Computed values

r²SCAN gives an O atom (bonded to 2 In and 1 Zn; 2.97 Å from the defect) at an O vacancy holding two H (charge +2; as one H on metal and a hydroxyl; the missing O was bonded to 2 In, 1 Ga and 1 Zn; nearest metals In at 2.0 Å, Zn at 2.1 Å, Ga at 2.3 Å, In at 2.8 Å and Zn at 3.2 Å) in amorphous InGaZnO4 (remark: not checked against measurements; a learned potential made the glass; without the cell's charged background, about 0.2 eV higher per unit of positive charge; with the core hole its sign may differ) an initial-state ΔBE(O 1s) vs. the O mean in the defect-free film of -0.27 eV and an initial-state O 1s core-level shift (CLS) from the same atom's binding energy in the pristine structure of 0.37 eV.